Calculated properties

When a Zn atom (bonded to 4 O; 3.41 Å from the defect) at interstitial H (charge +1; as a hydroxyl; nearest metals Zn at 2.5 Å, Zn at 2.6 Å, Ga at 3.3 Å, Zn at 3.4 Å and In at 3.4 Å) in low-density amorphous InGaZnO4 (5.24 g/cm³) is calculated with r2SCAN (remark: such values missed their lab check; a learned potential made the glass; includes a lasting rearrangement of the glass), the ⁶⁷Zn NQCC (C_Q) is 29.2 MHz and the quadrupole asymmetry parameter η is 0.57.

We ran r2SCAN on a Zn atom (bonded to 4 O; 3.89 Å from the defect) at an O vacancy holding two H (charge 0; as two H on metals; the missing O was bonded to 1 Ga and 3 Zn; nearest metals Ga at 1.6 Å, Zn at 2.1 Å, Zn at 2.2 Å, Zn at 3.0 Å and Zn at 3.5 Å) in non-crystalline Ga-Zn oxide of metal composition Ga:Zn = 1:5 (remark: such values missed their lab check; a learned potential made the glass; includes a lasting rearrangement of the glass) and found that its ⁶⁷Zn NQCC (C_Q) is 23.1 MHz and its quadrupole asymmetry parameter η is 0.32.

When a Zn atom (bonded to 4 O at 1.92 to 2.21 Å) in amorphous Ga-Zn oxide (Ga:Zn = 1:2) (defect-free, quenched sample 3) is calculated with HSE06 on r2SCAN geometries (remark: such values missed their lab check; a learned potential made the glass), the ⁶⁷Zn NQCC (C_Q) is 28.0 MHz.

When a Zn atom (bonded to 4 O; 3.84 Å from the defect) (the lower in coupling of 2 such) at interstitial H (charge -1; as a hydroxyl; nearest metals Zn at 2.0 Å, Zn at 2.3 Å, Zn at 2.5 Å, Zn at 2.5 Å and Zn at 2.8 Å) in non-crystalline In-Zn oxide of metal composition In:Zn = 1:5 is calculated with LAK on r2SCAN geometries (remark: such values missed their lab check; a learned potential made the glass; it may ionize in a larger cell; metals trap two of the electrons, and in HSE06 such forms are almost never as stable as charge +1), the ⁶⁷Zn NQCC (C_Q) is 14.0 MHz.

When a Zn atom (bonded to 4 O; 3.71 Å from the defect) at an O vacancy holding one H (charge +1; as H on metal; the missing O was bonded to 4 Zn; nearest metals Zn at 1.9 Å, Zn at 2.0 Å, Zn at 2.0 Å, Zn at 3.0 Å and Zn at 3.5 Å) in non-crystalline In-Zn oxide of metal composition In:Zn = 1:3 is calculated with LAK on r2SCAN geometries (remark: such values missed their lab check; a learned potential made the glass), the ⁶⁷Zn NQCC (C_Q) is 22.6 MHz.

We ran HSE06 on r2SCAN geometries on a Zn atom (bonded to 4 O; 3.50 Å from the defect) at an O vacancy holding one H (charge -1; as H on metal; the missing O was bonded to 1 In, 1 Ga and 1 Zn; nearest metals Ga at 1.5 Å, Zn at 1.9 Å, In at 2.0 Å, Zn at 3.4 Å and Zn at 3.7 Å) in amorphous In-Ga-Zn-O (In:Ga:Zn = 2:1:2) (remark: such values missed their lab check; a learned potential made the glass; it may ionize in a larger cell; metals trap two of the electrons, and in HSE06 such forms are almost never as stable as charge +1) and found that its ⁶⁷Zn NQCC (C_Q) is -16.8 MHz.

When a Zn atom (neighbours O at 1.94, 1.98 and 1.98 Å; H at 1.62 Å; nearest metal Zn at 2.78 Å; 1.62 Å from the defect) at an O vacancy holding one H (charge -1; as H on metal; the missing O was bonded to 1 Ga and 3 Zn; nearest metals Zn at 1.7 Å, Ga at 1.8 Å, Zn at 2.1 Å, Zn at 2.1 Å and Ga at 3.4 Å) in amorphous In-Ga-Zn oxide (In:Ga:Zn = 1:3:6) is calculated with LAK on r2SCAN geometries (remark: such values missed their lab check; a learned potential made the glass; it may ionize in a larger cell; metals trap two of the electrons, and in HSE06 such forms are almost never as stable as charge +1), the ⁶⁷Zn NQCC (C_Q) is 13.8 MHz and the quadrupole asymmetry parameter η is 0.33.

When a Zn atom (with a share of the trapped electrons; neighbours O at 2.00, 2.09 and 2.17 Å; nearest metal Ga at 2.44 Å; 5.45 Å from the defect) at an O vacancy holding one H (charge -1; as H on metal; the missing O was bonded to 2 Ga and 1 Zn; nearest metals Zn at 1.7 Å, Ga at 1.9 Å, Zn at 2.5 Å, Zn at 3.0 Å and Ga at 3.1 Å) in non-crystalline Ga-Zn oxide of metal composition Ga:Zn = 1:1 is calculated with r2SCAN (remark: such values missed their lab check; a learned potential made the glass; metals trap two of the electrons; includes a lasting rearrangement of the glass), the ⁶⁷Zn NQCC (C_Q) is -21.1 MHz and the quadrupole asymmetry parameter η is 0.31.

We ran r2SCAN on a Zn atom (bonded to 4 O at 1.95 to 2.01 Å) in amorphous In-Zn oxide (In:Zn = 1:2) (defect-free, quenched sample 6) (remark: such values missed their lab check; a learned potential made the glass; the sign means little, as η is near 1) and found that its ⁶⁷Zn NQCC (C_Q) is 6.0 MHz and its quadrupole asymmetry parameter η is 0.93.

When a Zn atom (bonded to 4 O; 3.51 Å from the defect) at an O vacancy (charge 0; the missing O was bonded to 2 In and 1 Ga; nearest metals In at 1.7 Å, In at 1.9 Å, Ga at 2.6 Å, Ga at 3.1 Å and Ga at 3.4 Å) in amorphous In-Ga-Zn-O (In:Ga:Zn = 3:2:1) is calculated with HSE06 on r2SCAN geometries (remark: such values missed their lab check; a learned potential made the glass), the ⁶⁷Zn NQCC (C_Q) is 24.6 MHz.

When a Zn atom (bonded to 4 O; 2.49 Å from the defect) at interstitial H (charge +1; as a hydroxyl; nearest metals Zn at 2.5 Å, Zn at 2.5 Å, In at 2.7 Å, In at 3.0 Å and In at 3.0 Å) in non-crystalline In-Zn oxide of metal composition In:Zn = 1:1 is calculated with LAK on r2SCAN geometries (remark: such values missed their lab check; a learned potential made the glass), the ⁶⁷Zn NQCC (C_Q) is -16.0 MHz.

When a Zn atom (bonded to 4 O; 3.34 Å from the defect) at an O vacancy with two H 3.4 and 5.8 Å away (charge +2; as one H on metal and a hydroxyl; the missing O was bonded to 2 Ga and 1 Zn; the metals nearest to the vacant site are Ga at 1.7 Å, Ga at 2.0 Å, Zn at 2.2 Å, Ga at 3.3 Å and Zn at 3.4 Å) in non-crystalline Ga-Zn oxide of metal composition Ga:Zn = 2:1 is calculated with LAK on r2SCAN geometries (remark: such values missed their lab check; a learned potential made the glass; includes a lasting rearrangement of the glass), the ⁶⁷Zn NQCC (C_Q) is -13.8 MHz.

When a Zn atom (bonded to 5 O; 3.23 Å from the defect) at interstitial H (charge -1; as a hydroxyl; nearest metals Ga at 2.5 Å, Ga at 2.5 Å, Ga at 2.5 Å, Zn at 2.6 Å and Ga at 3.2 Å) in non-crystalline Ga-Zn oxide of metal composition Ga:Zn = 5:1 is calculated with HSE06 on r2SCAN geometries (remark: such values missed their lab check; a learned potential made the glass; metals trap two of the electrons), the ⁶⁷Zn NQCC (C_Q) is 21.9 MHz.

We ran HSE06 on r2SCAN geometries on a Zn atom (bonded to 4 O and 1 H; to 5 O without the defect; 1.93 Å from the defect) at interstitial H (charge -1; as H on metal; nearest metals Zn at 1.7 Å, Zn at 1.9 Å, In at 2.3 Å, Zn at 2.5 Å and Zn at 3.1 Å) in amorphous In-Ga-Zn-O (In:Ga:Zn = 5:1:6) (remark: such values missed their lab check; a learned potential made the glass; usually not the lowest form at this charge; includes a lasting rearrangement of the glass) and found that its ⁶⁷Zn NQCC (C_Q) is -35.4 MHz.

We ran HSE06 on r2SCAN geometries on a Zn atom (bonded to 4 O; 3.05 Å from the defect) at an O vacancy (charge 0; the missing O was bonded to 3 In; nearest metals In at 1.9 Å, In at 2.0 Å, In at 2.5 Å, Zn at 3.0 Å and Zn at 3.1 Å) in non-crystalline In-Zn oxide of metal composition In:Zn = 2:1 (remark: such values missed their lab check; a learned potential made the glass) and found that its ⁶⁷Zn NQCC (C_Q) is -18.5 MHz.

We ran r2SCAN on a Zn atom (bonded to 4 O; 3.72 Å from the defect) at an O vacancy (charge 0; the missing O was bonded to 2 In and 2 Zn; nearest metals In at 1.5 Å, Zn at 1.8 Å, Zn at 2.2 Å, Ga at 3.0 Å and In at 3.1 Å) in amorphous In-Ga-Zn-O (In:Ga:Zn = 1:1:4) (remark: such values missed their lab check; a learned potential made the glass; the sign means little, as η is near 1) and found that its ⁶⁷Zn NQCC (C_Q) is 17.6 MHz and its quadrupole asymmetry parameter η is 0.91.

We ran r2SCAN on a Zn atom (bonded to 4 O; 3.95 Å from the defect) at an O vacancy holding one H (charge +1; as H on metal; the missing O was bonded to 3 In and 1 Zn; nearest metals In at 2.0 Å, In at 2.1 Å, Zn at 2.5 Å, In at 2.6 Å and Zn at 3.2 Å) in amorphous In-Ga-Zn-O (In:Ga:Zn = 2:1:3) (remark: such values missed their lab check; a learned potential made the glass) and found that its ⁶⁷Zn NQCC (C_Q) is -25.0 MHz and its quadrupole asymmetry parameter η is 0.80.

When a Zn atom (bonded to 4 O; 3.00 Å from the defect) at an O vacancy (charge +2; the missing O was bonded to 2 In and 2 Zn; nearest metals In at 2.1 Å, Zn at 2.4 Å, In at 2.6 Å, Zn at 2.8 Å and Zn at 2.8 Å) in amorphous In-Ga-Zn oxide (In:Ga:Zn = 5:1:3) is calculated with HSE06 on r2SCAN geometries (remark: such values missed their lab check; a learned potential made the glass; includes a lasting rearrangement of the glass), the ⁶⁷Zn NQCC (C_Q) is -21.7 MHz.